First-principles data

PBEsol predicts that Pb9Sb8S21 (space group C2/c) has a lowest optical phonon frequency at Γ (imaginary shown as negative) of 11.27 cm⁻¹.
PET-MAD-S 1.6 (machine-learned potential) predicts that Ba2Pt2Pd2As3 (space group I-4m2) has a lowest optical phonon frequency at Γ (imaginary shown as negative) of 52.65 cm⁻¹.
PET-OMat-S (machine-learned potential) gives Y4PdPtN4 (space group Cmmm) a lowest optical phonon frequency at Γ (imaginary shown as negative) of 79.10 cm⁻¹.
HSE06 gives Zr4AuIn3 (space group P4/mmm) a lowest optical phonon frequency at Γ (imaginary shown as negative) of 53.35 cm⁻¹.
optB88-vdW predicts that Pt5Ag (space group P-62m) has a lowest optical phonon frequency at Γ (imaginary shown as negative) of 30.39 cm⁻¹.
rVV10 predicts that Sb4TeSe3Cl4 (space group P3m1) has a lowest optical phonon frequency at Γ (imaginary shown as negative) of 54.12 cm⁻¹.
MACE-MPA-0 (machine-learned potential) predicts that Mg2HgO3 (space group P2/m) has a lowest optical phonon frequency at Γ (imaginary shown as negative) of -118.3 cm⁻¹.
MACE-MPA-0 (machine-learned potential) gives ZnAl2SnO6 (space group R3) a lowest optical phonon frequency at Γ (imaginary shown as negative) of 135.5 cm⁻¹.
PET-OMat-S+D3(BJ) (machine-learned potential) gives BaPdCl6 (space group R-3m) a lowest optical phonon frequency at Γ (imaginary shown as negative) of -53.64 cm⁻¹.
EAM (force field) predicts that TiTaWCo (space group F-43m) has a lowest optical phonon frequency at Γ (imaginary shown as negative) of 146.8 cm⁻¹.
MACE-MPA-0 (machine-learned potential) predicts that BaPb2Hf3O9 (space group Cmmm) has a lowest optical phonon frequency at Γ (imaginary shown as negative) of -104.0 cm⁻¹.
PBEsol gives Hg3Zn5S6Te2 (space group P3m1) a lowest optical phonon frequency at Γ (imaginary shown as negative) of 17.83 cm⁻¹.
PBEsol gives Ti5Pt4Al (space group P4/mmm) a lowest optical phonon frequency at Γ (imaginary shown as negative) of 51.51 cm⁻¹.
PET-OMat-S (machine-learned potential) gives AuGaS2 (space group P4_2/m) a lowest optical phonon frequency at Γ (imaginary shown as negative) of 47.72 cm⁻¹.
PBEsol gives ZnBi2O4 (space group C2/m) a lowest optical phonon frequency at Γ (imaginary shown as negative) of -117.1 cm⁻¹, a mean clamped-ion dielectric constant of 6.527 and a polarization-averaged long-wavelength refractive index of 2.555.
PET-MAD-S 1.6 (machine-learned potential) gives CsNa2AsO4 (space group I-42m) a lowest optical phonon frequency at Γ (imaginary shown as negative) of 79.29 cm⁻¹.